First-principles data

Within r2SCAN with HSE06 band edges, a vanadium substitutional on U in Ba2 Ca1 O6 U1 (C2/m) is found to have a ZPL position for electron capture by a center of charge 0 of 2.86 eV, a reorganization energy for electron capture by the q = 0 defect of 1.02 eV, an avg. phonon energy (e⁻ capture at q = 0) of 51 meV, a Huang–Rhys factor S (lower bound, electron capture, q = 0) of 20.2, a classical energy barrier to non-radiative electron capture by the defect in charge state 0 of 0.83 eV and a PL band maximum ħω_max for radiative capture of a CBM electron in charge state 0 of 1.84 eV.
Within r2SCAN with HSE06 band edges, the O self-interstitial (O_{i}) in yttrium oxytungstate (P212121) is found to have a ZPL position for electron capture by a center of charge -1 of 2.52 eV, a reorganization energy for electron capture by the q = -1 defect of 1.75 eV, an avg. phonon energy (e⁻ capture at q = -1) of 63 meV, a Huang–Rhys factor S (lower bound, electron capture, q = -1) of 27.6 and a classical energy barrier to non-radiative electron capture by the defect in charge state -1 of 0.08 eV.